Computed values

ωB97M-V//ωB97X-D3(BJ) predicts that the unimolecular decomposition TeBr(NH2)⁻ → Br + Te(NH2)⁻ in vacuum (remark: not checked against measurements) has a dissociation energy at 0 K of 2.22 eV.
ωB97M-V//ωB97X-D3(BJ) gives the gas-phase dissociation Mo(PhEt)(CO)3⁺ → Mo(PhEt)(CO)2 + CO⁺ (PhEt: ethylbenzene) (remark: not checked against measurements) a dissociation energy at 0 K of 9.47 eV.
ωB97M-V//ωB97X-D3(BJ) gives the gas-phase dissociation Ge(vinyl)2⁻ → Ge(vinyl) + C2H3⁻ (remark: not checked against measurements) a dissociation energy at 0 K of 3.44 eV.
ωB97M-V//ωB97X-D3(BJ) gives the gas-phase dissociation LiBr⁺ → Li⁺ + Br (remark: not checked against measurements) a dissociation energy at 0 K of 0.59 eV.
ωB97M-V//ωB97X-D3(BJ) predicts that the gas-phase dissociation TeH(OMe)⁺ → TeH⁺ + OCH3 (remark: not checked against measurements) has a dissociation energy at 0 K of 2.65 eV.
ωB97M-V//ωB97X-D3(BJ) gives the gas-phase reaction TeO2Cl2⁻ → TeOCl2 + O⁻ (remark: not checked against measurements) a dissociation energy at 0 K of 3.95 eV.
ωB97M-V//ωB97X-D3(BJ) predicts that the gas-phase dissociation Ta(allyl)Cl4⁺ (rearranged) → Ta(allyl)Cl3 + Cl⁺ (remark: not checked against measurements) has a dissociation energy at 0 K of 7.87 eV.
ωB97M-V//ωB97X-D3(BJ) gives the gas-phase dissociation Mo(tBu)F5⁺ (in loosely held pieces) → Mo(tBu)F4 + F⁺ (remark: not checked against measurements) a dissociation energy at 0 K of 13.52 eV.